Computed values

With rev-vdW-DF2, we obtain for CsAg2RhF6 (R-3) (+0.8% uniaxial strain along [11-20]) a cell volume per atom of 18 Å^3/atom.
Calculations on ZnSeO4 (I41/a) (on the lattice of ZnMoO4) with rVV10 (remark: without LO-TO splitting) yield a highest-frequency Γ mode without LO–TO splitting of 698 cm^-1.
With evGW0@r²SCAN, we obtain for ordered MgS₀.₅Te₀.₅ (I-42d, tetragonal) a computed E_g (direct) of 4.169 eV.
With r²SCAN, we obtain for InAg₂Sb (R-3m, rhombohedral) (remark: without LO-TO splitting) a highest-frequency Γ mode without LO–TO splitting of 128 cm^-1.
Calculations on Sr₃S₂Te (P-3m1, trigonal) (on the lattice of Ba3S2Te) with SOGGA11-X yield a computed band gap of 4.2 eV.
Calculations on Ti₂Rh (I4/mmm, tetragonal) (+0.5% biaxial strain in the (100) plane) with PET-MAD-S 1.6 (machine-learned potential) yield an energy relative to the unstrained structure of 0.624 meV atom⁻¹ and a direction-averaged in-plane stress σ_ip (positive for tension) of 1.175 GPa.
Calculations on RhPt₃ (Pm-3m, cubic) with HSE06 yield a lowest q = 0 optical phonon frequency ν_opt (minus sign if imaginary) of 133.6 cm^-1.
Measurements on TaGe2 (P6222) find a resistivity of 70.5 μΩ cm (298 K) and a resistivity of 35 μΩ cm (CrSi2 type, 298 K). Calculations on C40 TaGe₂ with PBEsol yield a phonon contribution to the basal-plane electrical resistivity at 300 K of 43.61 μΩ·cm, a phonon contribution to the c-axis resistivity at 300 K of 38.67 μΩ·cm, a λ_ep of 0.539 and a mean free path of electrons at 300 K of 5.245 nm.
Calculations on ordered Ga₂Si₀.₅Ge₀.₅Te (I-4, tetragonal) with LDA yield a hole effective mass (harmonic mean over directions) of 0.096 mₑ and a Ga₂SiTe–Ga₂GeTe mixing energy (I-42d endmembers as reference) of 0.303 meV atom⁻¹.
With SevenNet-0 (machine-learned potential), we obtain for LaNiSb₂ (P4/nmm, tetragonal) a cell volume per atom of 25 Å^3/atom.
Calculations on ordered Ge₀.₅Si₀.₅C (P-6m2, hexagonal) with LDA yield a computed E_g (direct) of 1.554 eV.
Calculations on Re4S4Te3Se (R3m) (-0.5% biaxial strain in the (0001) plane) with rev-vdW-DF2 yield a cell volume per atom of 21 Å^3/atom.
With PBEsol+DMFT, we obtain for BaFe₂C₂ (I4/mmm, tetragonal) (-3% biaxial strain in the (001) plane) a highest long-lived on-site d-electron moment in the paramagnetic (PM) phase of 0.271 Bohr magnetons, a maximum short-time (τ = 0) d-shell moment of 1.702 Bohr magnetons and a m*/m_band of 1.321.
With r²SCAN+D3(BJ), we obtain for ZrWIr₆ (P-6m2, hexagonal) a cell volume per atom of 15 Å^3/atom.
Calculations on Tl₂Pb₂S₃ (C2/m, monoclinic) (+2% biaxial strain in the (001) plane) with BEEF-vdW yield a cell volume per atom of 33 Å^3/atom.
Calculations on hexagonal CdSe (-2% biaxial strain in the (10-10) plane) with r²SCAN yield a lowest q = 0 optical phonon frequency ν_opt (minus sign if imaginary) of 31.12 cm^-1.
Calculations on Cs2AgAlCl6 (Fm-3m) (on the lattice of Cs2KAlCl6) with HSE06 yield a computed E_g (direct) of 3.705 eV.
Calculations on MoCu₂ (R-3m, rhombohedral) with PET-MAD-S 1.6 (machine-learned potential) yield a cell volume per atom of 13 Å^3/atom.
Calculations on PtPd₃Ge₂Si₂ (Amm2, orthorhombic) with HSE06 (remark: doubtful: it includes the strain energy of another functional's geometry) yield an E_form of -0.6 eV atom⁻¹.
Calculations on MgCdS2 (P4/mmm) (on the lattice of MgCdSe2) with HSE06 yield a computed band gap of 1.2 eV.
Calculations on Pb3SiGe8 (P1) with HSE06 yield a computed band gap of 0.0 eV.
With HSE06, we obtain for MgMo₂O₄ (Fd-3m, cubic) (at 12 GPa) a N(E) within ~0.4 eV of E_F of 0.311 states/eV per atom.
Calculations on Ta₂AuMg (P4/mmm, tetragonal) with HSE06 yield a cell volume per atom of 18 Å^3/atom.
Calculations on B2 CdO with RPA@r²SCAN yield a ΔE relative to the ZB phase of 327.0 meV atom⁻¹.